Computed values

Calculations on trigonal LaGaGe [P3m1] (temperature: 300) with self-consistent phonons (a learned potential corrected by r²SCAN, on DFT's structure as the potential relaxed it when warm) yield a lowest static phonon frequency in the supercell at room temperature (SCPH, r2SCAN-corrected potential) of 41 cm^-1, a static ω of the softest cell-doubling phonon (T = 300 K, SCPH, r²SCAN-corrected ML potential) of 72 cm^-1, a static ω(Γ) of the lowest optical branch at room temperature (SCPH, ML potential corrected to r2SCAN) of 121 cm^-1, a SCPH anharmonicity parameter σ at room temperature with quantum nuclear motion, using an interatomic potential corrected to the r2SCAN level of 0.19, a volume at room temperature from SCPH with an r2SCAN-corrected machine-learned potential of 24.00 Å³/atom and a vibrational contribution to the free energy at room temperature by SCPH with an interatomic potential corrected to the r2SCAN level of -37.1 meV/atom.